Simulation summary

Compound & Space group & Functional & Remark & Result \\
\hline
AlAu$_{2}$Sc(111) surface & No. 225 & LDA & - & surface formation energy 1.48 J m-2 \\
Cr$_{5}$S$_{8}$ & No. 12 & r2SCAN & the magnetic order is undecided & magnetic moment 0.62 μB/atom \\